PBEsol run on 4-atom Pd cluster on the bare RuAl(110) surface, lowest heaped or upright form finished: shortest Pd-Pd internuclear distance in the cluster = 2.59 Å, minimum distance to surface Al atoms = 2.40 Å, cluster net charge from Bader analysis = -1.80 e, Hirshfeld net spin population N↑ − N↓ of the cluster = 0.0 μ_B, cluster/support interaction energy with the isolated cluster kept at its adsorbed geometry (positive for attraction) = 8.79 eV
r2SCAN+rVV10 run on 4-atom Pd cluster on the bare TiC(100) surface, lowest flat-lying form finished: shortest Pd-Pd internuclear distance in the cluster = 2.79 Å, minimum distance to surface C atoms = 1.97 Å, cluster net charge from Bader analysis = -0.71 e, Hirshfeld net spin population N↑ − N↓ of the cluster = 0.0 μ_B, cluster/support interaction energy with the isolated cluster kept at its adsorbed geometry (positive for attraction) = 10.35 eV
r2SCAN+rVV10 run on adsorbed Pd2 cluster on fully H-capped 4H-SiC(0001) (one Si–H bond per top-layer Si), lowest form found, including any reaction with the surface (remark: it reacts with the surface, and a lower structure may well be missing) finished: shortest Pd-Pd internuclear distance in the cluster = 2.71 Å, minimum distance to surface H atoms = 1.68 Å, cluster net charge from Bader analysis = -0.28 e, Hirshfeld net spin population N↑ − N↓ of the cluster = 0.0 μ_B, cluster/support interaction energy with the isolated cluster kept at its adsorbed geometry (positive for attraction) = 5.15 eV
r2SCAN+rVV10 run on 3-atom Pd cluster on the bare ZrN(100) surface, lowest flat-lying form (remark: the flat form isn't level) finished: shortest Pd-Pd internuclear distance in the cluster = 2.62 Å, minimum distance to surface N atoms = 2.05 Å, cluster net charge from Bader analysis = -1.31 e, Hirshfeld net spin population N↑ − N↓ of the cluster = 0.0 μ_B, cluster/support interaction energy with the isolated cluster kept at its adsorbed geometry (positive for attraction) = 7.47 eV
r2SCAN+rVV10 run on Pd_2 supported on the 0.5 ML (2×1) phase of O chemisorbed in the threefold hollows of W(110), lowest flat-lying form finished: shortest Pd-Pd internuclear distance in the cluster = 2.85 Å, minimum distance to surface W atoms = 2.58 Å, cluster net charge from Bader analysis = -0.58 e, Hirshfeld net spin population N↑ − N↓ of the cluster = 0.0 μ_B, cluster/support interaction energy with the isolated cluster kept at its adsorbed geometry (positive for attraction) = 7.45 eV